Simulation summary

clean molybdenum (110) surface, reaction MoCl5 → MoCl4* + Cl* at a full inhibitor layer of butanal (bound by butanal → C4H7O* + ½ H2; 5.9 per nm²), 10 Pa gas pressure, 1.54 nm² cell / transition-state theory on optB88-vdW//r2SCAN+rVV10 (remark: not checked against measurements; each molecule is taken to wait as the bound ion; from a constrained structure, not a true saddle; other bonds change too; the adsorbed precursor is ionized, so this holds only at about one per cell; the inhibitors move aside, over an unknown barrier; the product can fall back, so it assumes a further step that takes 1 s; the rate leaves out the wait in a deeper state, so may be far too fast; the top may be a constrained point on the way into the layer; with estimated vibrations) / log10 of the net rate per site in s⁻¹, ignoring competing reactions (250 °C) -3.6 / log10 of the net rate per site in s⁻¹, ignoring competing reactions (400 °C) -5.1 / log10 of the net rate per site in s⁻¹, ignoring competing reactions (550 °C) -6.8